When Zn2Ti2SnO8 [C2/m] is calculated with DFT-HSE06, the mean bond length between the Zn site and its 6 nearest neighbours is 2.419 Å.
We ran DFT-r2SCAN on ZnH$_2$ [P4$_2$/mnm] (on the lattice of MgH2) and found that its mean bond length between the Zn site and its 6 nearest neighbours is 1.942 Å.